GGA-PBEsol gives a thin film exposing the (0001) face of ScZr₃In₃ (about 12 Å thick (on the ordered crystal's own axes), with Cd for the outermost In) a density of states N(E) averaged over approximately EF ± 0.2 eV of 1.081 states/eV per atom.
HSEsol gives the (10-11) surface of Ta7Cr6 (space group R-3m) (12.6 Å film) a density of states N(E) averaged over approximately EF ± 0.2 eV of 0.615 states/eV per atom.
GGA-PBEsol predicts that the (10-10) surface of VIrGa (space group P-62m) (12.4 Å film) has a density of states N(E) averaged over approximately EF ± 0.2 eV of 0.856 states/eV per atom.
r2SCAN+SOC gives the Ru (112̄0) surface (space group R3̄m) (6.7 Å film) a density of states N(E) averaged over approximately EF ± 0.2 eV of 1.225 states/eV per atom.
r2SCAN+SOC predicts that RuRh₂Pt (space group I4/mmm) has a density of states N(E) averaged over approximately EF ± 0.2 eV of 1.069 states/eV per atom and an average electron speed at the Fermi level of 4.528 10⁵ m/s.
HSE gives the Ti₂Ta (101̄1) surface (space group P6/mmm) (9.1 Å film) (remark: doubtful: the cells may differ in a second way, such as a distortion that only some of them made, so their differences needn't come from the stated change) a density of states N(E) averaged over approximately EF ± 0.2 eV of 1.094 states/eV per atom.
HISS gives the CoCu (101̄1) surface (space group R3̄m) (8.5 Å film) (remark: doubtful: the cells may be in different spin or electronic states, so their differences needn't come from the stated change) a density of states N(E) averaged over approximately EF ± 0.2 eV of 0.252 states/eV per atom and a spin polarisation near the Fermi level of -14.33 %.
vdW-DF-cx predicts that the Co₂Cu₅ (100) surface (space group C2/m) (8.2 Å film) has a density of states N(E) averaged over approximately EF ± 0.2 eV of 0.799 states/eV per atom, a spin polarisation near the Fermi level of -57.45 % and a largest local spin magnetic moment μ_spin of 1.630 Bohr magnetons.
LDA gives a thin film exposing the (0001) face of Ru₄Co (about 11 Å thick ({111} on the underlying cubic axes), with Fe for the outermost Ru) (remark: doubtful) a density of states N(E) averaged over approximately EF ± 0.2 eV of 1.502 states/eV per atom, a spin polarisation near the Fermi level of 20.84 % and a largest local spin magnetic moment μ_spin of 1.837 Bohr magnetons.
r²SCAN gives the ZrFe₄Si₂ (100) surface (space group P4₂/mnm) (10.3 Å film) a density of states N(E) averaged over approximately EF ± 0.2 eV of 0.605 states/eV per atom, a spin polarisation near the Fermi level of -14.58 % and a largest local spin magnetic moment μ_spin of 3.052 Bohr magnetons.
SG4 predicts that the Pt₂Au₃ (101̄1) surface (space group R3̄m) (9.8 Å film) has a density of states N(E) averaged over approximately EF ± 0.2 eV of 0.702 states/eV per atom.
r²SCAN predicts that the Ru₅Co₃ (112̄0) surface (space group P3m1) (6.6 Å film) has a density of states N(E) averaged over approximately EF ± 0.2 eV of 1.053 states/eV per atom, a spin polarisation near the Fermi level of -5.79 % and a largest local spin magnetic moment μ_spin of 2.155 Bohr magnetons.